Computed values

When a surface W atom (bonded to 10 W, and to C and Al of the adsorbate; 0.1 Å above the adsorbate-free surface's top heavy atom) beside intact adsorbed AlMe2Cl on clean W(110) surface (coverage 0.88 × 10¹⁴ cm⁻²) is calculated with PBEsol ΔSCF on r2SCAN+rVV10 geometries (remark: its lab check passed, but had no case like this; at best metastable, as a reacted form is lower), the core-level W 4f7/2 binding energy (from the Fermi level, calibrated to one measured line) is 31.32 eV and the core-level W 4f7/2 binding-energy shift (relative to the substrate's own line) is -0.07 eV.
When a W atom (in F5W; bonded to 5 F, and to N of the surface) of the adsorbed product of the step N-H* + WF6 → N-WF5* + HF on fully NH-covered TiN(111), with NH on the N sites that continue the bulk lattice (coverage 1.08 × 10¹⁴ cm⁻²) is calculated with PBEsol ΔSCF on r2SCAN+rVV10 geometries (remark: its lab check passed, but had no case like this; an idealized termination; its calibration, in a metal, may not carry over; the product may have lower forms; less sure for a transition metal in a compound), the core-level W 4f7/2 binding energy (from the Fermi level, calibrated to one measured line) is 34.21 eV.
When a W atom (bonded to 2 O at 2.07 to 2.20 Å and 6 W at 2.52 to 3.19 Å; 2.1 Å from the defect's centre; in the electrode's outer plane that the polarization points away from) at an O vacancy (1.4 Å outside the electrode's outer plane that the polarization points away from) in a stack of W(001)/o-Hf0.5Zr0.5O2/W(001) capacitor with an excess of 6.0 O/nm² is calculated with r2SCAN ΔSCF (remark: atoms' shifts narrowly missed their lab check; one small model of the interface; the stack has a lower, rebuilt form; atoms move off their sites; the defect has rebonded away from its first site), the core-level W 4f7/2 binding energy (from the Fermi level, calibrated to one measured line) is 31.34 eV and the core-level W 4f binding-energy shift (relative to the mean line inside the electrode without the defect) is 0.35 eV.